TiN(111) slab with NH groups filling all the positions that would continue the N sublattice, tetrakis(tert-butoxo)hafnium adsorbed, A = 1.47 nm² per cell by transition-state theory on optB88-vdW//r2SCAN+rVV10 (remark: not checked against measurements) -> Arrhenius activation energy of molecular desorption (250 °C) 1.18 eV, log10 of the rate constant of molecular desorption in s⁻¹ (150 °C) 5.8, log10 of the rate constant of molecular desorption in s⁻¹ (250 °C) 8.5, log10 of the rate constant of molecular desorption in s⁻¹ (350 °C) 10.3, log10 of the rate constant of molecular desorption in s⁻¹ (450 °C) 11.6
bare W(110), MoOCl4 adsorbed on a full inhibitor layer of butanethiol (bound by BuSH → C4H9S* + ½ H2; 6.1 per nm²), less one molecule per cell,, 1.48 nm² cell by transition-state theory on optB88-vdW//r2SCAN+rVV10 (remark: not checked against measurements; the reference layer relaxed to a lower form; with estimated vibrations) -> Arrhenius activation energy of molecular desorption (400 °C) 3.47 eV, log10 of the rate constant of molecular desorption in s⁻¹ (250 °C) -15.5, log10 of the rate constant of molecular desorption in s⁻¹ (400 °C) -8.0, log10 of the rate constant of molecular desorption in s⁻¹ (550 °C) -3.3
a-SiO2 (4.1 OH/nm²), reaction O-[C3H9Si]* + Al(iBu)3 → O-Al(iBu)2* + [C3H9Si]iBu (Al(iBu)3 = triisobutylaluminium) at a full inhibitor layer of (dimethylamino)trimethylsilane (bound by SiMe3(NMe2) + H* → SiC3H9* + C2H7N; 2.8 per nm²), less one molecule per cell,, supercell area 1.45 nm², p_gas = 10 Pa by transition-state theory on optB88-vdW//r2SCAN+rVV10 (remark: not checked against measurements; one patch of a glass that a learned potential made; the slab has a lower form; with estimated vibrations) -> log10 of the rate constant of the reaction from the adsorbed state in s⁻¹ (250 °C) -10.5
a-HfO2 (6.7 OH/nm²), reaction O-H* + HfCp(NMe2)3 → O-Hf(C5H5)(NMe2)2* + HNMe2 (HfCp(NMe2)3 = (cyclopentadienyl)tris(dimethylamido)hafnium) at a full inhibitor layer of 1-octanethiol (bound by OctSH + OH* → C8H17S* + H2O; 4.2 per nm²), less one molecule per cell,, A = 1.19 nm² per cell by r2SCAN+rVV10 (remark: a surface atom is drawn up, over an unknown barrier; one patch of a glass that a learned potential made) -> Bader charge of the reacting O atom at the transition state -1.22 e, Bader charge of the reacting H atom at the transition state 0.56 e, Bader charge of the reacting Hf atom at the transition state 2.36 e, Bader charge of the reacting N atom at the transition state -1.22 e